Simulation summary

SiO2 on strained Si0.75Ge0.25(001), lattice-matched in-plane to Si, Si dangling bond (backed by two Si and one Ge, a centre of the Pb family) near the interface, 0.9 Å into the Si0.75Ge0.25 from interface 1, total charge 0, reaction: Si• + HF → Si-F + H / r²SCAN (remark: one path at one site in one model; the released atom ends up bonded, not free; not checked against measurements) / forward energy barrier 1.44 eV
(0001) face of bare cobalt, ordered monolayer of the phosphonic acid C11H25O3P (R-PO(OH)2 → RPO3H* + ½ H2, R = undecyl), grafting density 3.81 molecules/nm², 1 per simulation cell / optB88-vdW on rev-vdW-DF2 geometries (remark: this kind of calculation missed its lab check; such changes were mostly too negative; noisy by about 0.05 eV) / work function change upon coating -1.46 eV
rutile SnO2 [No. 136], Sb(Sn)–Zn(Sn) pair, charge -1, atom: Sb with 6 O at 1.94 to 2.04 Å, part of the defect / r²SCAN ΔSCF (remark: such values missed their lab check, which had only other elements) / ΔEB(Sb 3d) relative to Sb_Sn (q = +1) -0.98 eV / initial-state Sb 3d binding-energy shift with respect to the Sb_Sn defect with charge +1 -0.99 eV / Sb 3d XPS shift due to final-state effects (referenced to antimony substituting for tin in the +1 charge state) 0.01 eV
amorphous InGaZnO4 (cooled at 3 K/ps), O atom (bonded to 2 In and 1 Ga; 2.72 Å from the defect) at an O vacancy (charge 0; the missing O was bonded to 1 Ga and 2 Zn; nearest metals Ga at 1.4 Å, Zn at 1.8 Å, Zn at 1.9 Å, Ga at 2.9 Å and Ga at 3.0 Å) / LAK on r²SCAN geometries (remark: such values missed their lab check; a learned potential made the glass) / electric quadrupole coupling constant C_Q of the O-17 nucleus 3.96 MHz
amorphous In-Ga-Zn oxide (In:Ga:Zn = 3:2:1), O atom (bonded to 2 In, 1 Ga and 1 Zn; 3.70 Å from the defect) at interstitial H (charge -1; as a hydroxyl; nearest metals Zn at 2.3 Å, In at 2.5 Å, Ga at 2.6 Å, In at 2.8 Å and In at 3.4 Å) / r²SCAN (remark: such values missed their lab check; a learned potential made the glass; it may ionize in a larger cell; metals trap two of the electrons, and in HSE06 such forms are almost never as stable as charge +1; the sign means little, as η is near 1) / electric quadrupole coupling constant C_Q of the O-17 nucleus 2.43 MHz / ηQ 0.97
layered hexagonal (held flat) AlN with Mg on 4.17% of the cation sites and Zr on 4.17% of the cation sites, stress-free, one quasi-random Al44Mg2Zr2N48 cell / HSE06 on r²SCAN+rVV10 geometries (remark: not checked against measurements) / VBM position with the wurtzite VBM as zero, anion-aligned 1.06 eV / conduction band minimum relative to that of the wurtzite phase, anion-aligned 0.01 eV
HfF4 adsorbed on dehydrated a-SiO2 with strained, exposed Si sites and a free OH density of 1.4 nm⁻², coverage 0.69 per nm², reacted: split into HfF2 (on O) and 2 × F (on Si), 2 Hf-F bonds opened / ωB97M-V//r²SCAN+rVV10 (remark: the same calculation in r2SCAN+rVV10 missed its lab check; one small patch, and a learned potential made the glass; the surface is metastable, as it has a lower form; other products may be lower) / ΔE_ads, reactive, from the gas phase (exothermic < 0) -4.67 eV
bare anatase TiO2(001), etch step CH3F(g) → CH3 (on 1 O) + F (on 1 Ti) (CH3F breaking its C-F bond), 1.28 nm² surface cell / r²SCAN+rVV10 (remark: the saddle covers only a later part of the step) / F-C separation at the saddle point (bond broken in the reaction) 1.99 angstrom / ω_imag at the TS, lower bound on its absolute value 572 cm-1